When a neutral Mg monovacancy in MgCd2S3 (space group P3m1, trigonal) (24-atom supercell, elemental reference states) is calculated with DFT (PBEsol), the E_form is 5.76 eV.
When a neutral P-on-Al antisite (next to 4 As) in Al3PAs2 (space group I-4m2) (30-atom cell, from the pure elements) is calculated with DFT (PBE) (remark: doubtful: it includes the strain energy of another functional's geometry), the E_form is 2.80 eV.